Calculated properties

Within DFT (PBEsol), a (0 1 0)-oriented surface of Cu2HgGeS3Te [Cm, #8] (d_slab = 4.0 Å) is found to have a CBM depth below vacuum of 4.4 eV.

Within mBEEF, Hg substituting for Al (site 2 of 2) in Ga3Al4N7 [C2/m] (1 in 16) (remark: doubtful: it includes the strain energy of another functional's geometry) is found to have a ΔE_sub of 9.0 eV.

AlVNb2O8 [Cm, #8] was studied in DFT (PBEsol), where its largest on-site spin moment equals 1.658 Bohr magnetons and its AlNbO4–VNbO4 mixing energy (C2/m endmembers as reference) equals 9.824 meV/atom.

Within r2SCAN meta-GGA, a neutral S-site vacancy in CuIn2S2Se2 [C2, #5] (supercell of 35 atoms) is found to have a N(E) within ~0.4 eV of EF of 0.575 states/eV per atom.

Within r2SCAN meta-GGA, Ga at the In position (site 2 of 2) in ordered InP0.5As0.5 [Pmc2_1, #26] (site fraction 1/16) is found to have a unit cell dimension a of 4.217 Å, a lattice constant b of 7.305 Å, a lattice parameter c of 6.926 Å, an average distance from the impurity site to the 4 nearest atoms of 2.437 Å and a per-atom volume change ΔV/V0 of -1.427 %.

Within BEEF-vdW, V2MoWO10 [P-4] (remark: doubtful: the gap is so narrow that the bands may be inverted) is found to have an average electron effective mass of 1.23 m₀.

Bi at the Se position (next to 3 Cd and 1 Zn) in ordered Cd0.375Zn0.625S0.625Se0.375 [Pm, #6] (site fraction 1/6) was studied in r²SCAN+rVV10 (remark: doubtful: the moment doesn't fit the electron count, so bands are partly filled on this k-mesh), where its M_tot per cell equals 0.778 Bohr magnetons and its largest on-site spin moment equals 0.203 Bohr magnetons.

A (1 0 0)-oriented surface of ordered PbSnS1.5Te0.5 [P-1, #2] (d_slab = 20.7 Å) was studied in r²SCAN+rVV10 (remark: doubtful: the cells may differ in a second way, such as a distortion that only some of them made, so their differences needn't come from the stated change), where its E_vac − E_VBM equals 4.6 eV.

Within r²SCANh, Li3Ba2NbN4 [C2/c, #15] is found to have a calculated largest Eg near the Fermi energy of 3.461 eV and a calculated ε(lowest unoccupied) − ε(highest occupied) of 3.461 eV.

A (1 1 0)-oriented surface of MgSc3Au2 [P4/mmm, #123] (d_slab = 9.7 Å) was studied in DFT (PBEsol), where its calculated VBM–CBM gap equals 0.0 eV.

Within r2SCAN meta-GGA, a neutral native O interstitial in Ba3Ti2MnO9 [P-3m1, #164] (supercell of 45 atoms) is found to have a displacement d_max of the most displaced host atom of 0.693 Å.

Within DFT-LDA, neutral Zn on the Ca site in Ca2Ir4ZnGa3 [P-4m2, #115] (supercell of 30 atoms) is found to have a N(E) within ~0.4 eV of EF of 0.433 states/eV per atom.

Cu at the Cd position in ordered RbMg0.5Cd0.5F3 [Fm-3m, #225] (site fraction 1/4) was studied in DFT-LDA, where its M_tot per cell equals 1 Bohr magnetons and its largest on-site spin moment equals 0.734 Bohr magnetons.

Y4Pd12PS15 [R32, #155] was studied in rSCAN, where its N(E) within ~0.4 eV of EF equals 0.260 states/eV per atom.

Within PET-MAD-S 1.6+D3(BJ) (machine-learned potential), Ca2BiF [P21/c] (remark: without LO-TO splitting) is found to have a highest Γ-point phonon frequency of 382 1/cm.

Sn at the Sb position (site 2 of 3) in La2MnPd3Sb4 [C222, #21] (site fraction 1/12) was studied in r2SCAN meta-GGA (remark: not the ground state), where its N(E) within ~0.4 eV of EF equals 0.387 states/eV per atom, its spin polarization P close to the Fermi level equals -8.69 %, its M_tot per cell equals 13.52 Bohr magnetons and its largest on-site spin moment equals 4.194 Bohr magnetons.

Within LDA+U, a (0 1 0)-oriented surface of Mg5VO6 [C2/m, #12] (d_slab = 9.0 Å) is found to have an E_vac − EF of 2.6 eV.

Zr5Te6 [P-3m1, #164] was studied in SG4, where its N(E) within ~0.4 eV of EF equals 0.615 states/eV per atom.

Within PET-OMat-S (machine-learned potential), P substituting for S (4-fold site) in Bi2OS2 [Cmme] (1 in 12) (remark: doubtful: it includes the strain energy of another functional's geometry) is found to have a ΔE_sub of 1.5 eV.

Within r2SCAN meta-GGA, a (1 1 0)-oriented surface of Y2Sc2AlN5 [C2/m, #12] (d_slab = 12.1 Å) is found to have an average nearest-neighbour interatomic distance of 2.074 Å, a film thickness (nucleus to nucleus) of 11.03 Å and a shortest interatomic distance of 1.855 Å.

Within r2SCAN meta-GGA, Na2TiF6 [P-31m, #162] is found to have an E_onset (α = 10 μm⁻¹) of 5.469 eV, an optical reflectivity at a wavelength of 589 nm of 4.673 %, a refractive index n (λ = 589 nm) of 1.552, an extinction coefficient κ (λ = 589 nm) of 0.000, a refractive index n (λ = 193 nm) of 1.239 and an extinction coefficient κ (λ = 193 nm) of 1.260. In experiments on Na2TiF6 (hexagonal, P321), the refractive index is 1.419 (at 589 nm, in the basal plane).

Neutral Xe at an interstitial site in Mg2Al2Se3Te2 [P-3m1, #164] (vs. pure elements, 63 atoms/cell) was studied in HSE06+D3(BJ) (remark: doubtful: it includes the strain energy of another functional's geometry), where its E_f equals 2.8 eV.

Pd2CuIn4 [R-3m, #166] was studied in r2SCAN meta-GGA, where its unit cell dimension a equals 4.269 Å, its lattice parameter c equals 27.49 Å, its mass per unit volume equals 8.446 g cm⁻³, its average nearest-neighbour interatomic distance equals 2.670 Å and its shortest interatomic distance equals 2.584 Å.

Within DFT (PBEsol), a neutral Sn vacancy (site 2 of 2) in Pd3Ni3Ag2Sn4 [P2/m] (24-atom cell, from the pure elements) is found to have an E_f of 2.2 eV.